[r2SCAN] MgIrF6 [R-3], (0001) surface, ending in half a plane of Mg over 3 F, from the bulk band edges: electron affinity = 7.5 eV